First-principles data

## monoclinic GaInO4Zn (No. 10), complex of F on the O site and a F interstitial (F_O–F_i), Ga and Zn ordered in rows, charge +2, spin 1, on the O site with 2 Ga and 2 Zn at a mean 1.99 Å, about C1 symmetry, nucleus: O with 1 Ga at 1.82 Å and 2 Zn at 2.10 to 2.13 Å, 5.79 Å from the atom with the most spin
r2SCAN on HSE06 geometries results
remark: the defect's images may have set the spin's place; in a test radical the isotropic part was over 25% off the all-electron value
isotropic hyperfine parameter a for ¹⁷O: -35.4 MHz
A_dip(¹⁷O) (A∥ = A_iso + 2A_dip): -35.7 MHz

## α-cristobalite SiO2(101) surface with 4.9 single silanol groups per nm², band of the Si-O stretch of OH bonded to Si (mixed with the motion of the slab's own bonds; bend of OH bonded to Si; one mode per cell) at the reacting site before the step O-HfCl3* + N2H4 → O-HfCl2(NHNH2)* + HCl (earlier: HfCl4 binds at O-H and loses Cl as HCl), 1.6 nm² per periodic cell
PBEsol results
remark: such values missed their lab check in r2SCAN+rVV10
harmonic wavenumber: 953 cm^-1

## monoclinic HfO2, Rh on the Hf site (Rh_Hf), spin-polarized, total moment 1 μB at charge state -2 and 0 μB at charge state -3, not the lowest-energy structure but a metastable one at charge state -3
DD-r2SCAN results
remark: a lower electronic state was found; the host also self-traps holes; such values missed their lab check
vertical photoluminescence energy for hole capture at charge -3: 3.23 eV

## Ru(0001) surface with adsorbed 1,3-cyclohexadiene, 1.02 nm² cell, chd: 1,3-cyclohexadiene
optB88-vdW//rev-vdW-DF2 results
remark: not checked against measurements; at best metastable in rev-vdW-DF2
mean energy of adsorption per adsorbed species at 1.0 nm⁻² (more negative = stronger binding, zero = unbound): -2.28 eV

## Pd at the Mo Σ3 (111) symmetric tilt GB with [1-10] tilt axis (bcc), one impurity atom per 0.69 nm²
r²SCAN results
remark: only its sign was checked against measurements
Rice-Wang ΔW_sep per solute, most favorable free-surface site on either side of the fracture (< 0 embrittling): -0.36 eV
ΔW_sep (solute at its lowest-energy fracture-surface site): -0.08 J/m²